{"compound": "w-aluminium nitride", "system": "palladium incorporated on the aluminum sublattice (Pd_Al), charge +2, spin 1/2, about Cs symmetry, nucleus: Al with 4 N at 1.86 to 1.95 Å, 3.21 Å from the atom with the most spin, mean of 2 alike", "method": "HSE06", "remark": "the isotropic part lacks core polarization", "principal ²⁷Al hyperfine coupling of smallest magnitude [MHz]": 6.12, "aluminum-27 A-tensor principal value ranked second by magnitude [MHz]": 6.42, "principal ²⁷Al hyperfine coupling of largest magnitude [MHz]": 9.44}